DFT results

SrMnRhAs2 (strontium manganese rhodium arsenide) (F222)
functional: MACE-MPA-0 (machine-learned potential)
V/N: 20.3 Å³/atom

CuAgCdSiSe2Te2 (C2)
functional: HSE06
V/N: 27.0 Å³/atom